Computed values

| Crystal | Space group | System | Functional | Remark | Result | observed |
|---|---|---|---|---|---|---|
| Mg-Ti-Zn compound MgTiZn2 | Fm-3m, No. 225 | (110)-oriented surface, thickness t = 6.7 Å | r2SCAN+D3(BJ) | - | density of states within about 0.2 eV of the Fermi level 0.611 states/eV per atom | - |
| SrCu3Ge2 | C2/m | (100) surface, 7.1 Å film | HSE | - | computed band gap 0.00 eV | - |
| barium scandium gold selenide BaScAuSe3 | P21/m, No. 11 | (010)-oriented surface, thickness t = 4.1 Å | HSE | - | computed smallest direct gap 2.606 eV | - |
| indium sulfide InS | - | In-site Ge (Ge_In) in a sheet, 1 of 18 replaced | HSE12s | doubtful | net spin moment of the cell 1 μB | - |
| KTaO3 | Pm-3m | Ir substituting for Ta, 1 in 7 | RS-DDH | - | computed widest gap near the Fermi level 1.822 eV; net spin moment of the cell 2 μB; largest spin moment on one atom 1.148 μB | undoped KTaO3 (perovskite, Pm-3m): band gap = 3.5 eV |
| C4N4Nb5Zr3 | P1, No. 1 | neutral Zr vacancy (V_Zr) (next to 4 C and 2 N), 32-atom host supercell | r²SCAN | - | mean outward shift of the defect site's first shell of neighbours 0.059 Å; largest shift of a host atom 0.124 Å | - |
| Mg-In-Al compound Mg9In2Al | P4/mmm, No. 123 | - | LDA | - | density of states within about 0.4 eV of the Fermi level 0.405 states/eV per atom | - |
| rubidium scandium indium chloride RbScIn2Cl6 | R3, No. 146 | neutral In vacancy (V_In) (site 2 of 2), 30-atom host supercell | RS-DDH | - | computed gap between filled and empty levels 2.189 eV; net spin moment of the cell 1 μB; largest spin moment on one atom 0.391 μB | - |
| La-Pt-Sn compound La2PtSn2 | C2/m, No. 12 | - | r²SCAN | - | density of states within about 0.2 eV of the Fermi level 0.545 states/eV per atom | - |
| PbS2 | Pnnm | - | WC | doubtful: it includes the strain energy of another functional's geometry | formation energy -0.26 eV/atom | - |
| sodium lithium cobalt hydride Na2LiCoH6 | - | slab model of the (110) surface, with a thickness of about 7 Å | GGA-PBEsol | - | lattice constant a 4.932 Å; lattice constant b 6.975 Å; height between the outermost atoms 7.164 Å | - |
| strontium gold phosphide SrAuP | P-6m2, No. 187 | Au-site Ag (Ag_Au), Ag doping level: 12.5% | LAK | - | density of states within about 0.4 eV of the Fermi level 0.189 states/eV per atom | - |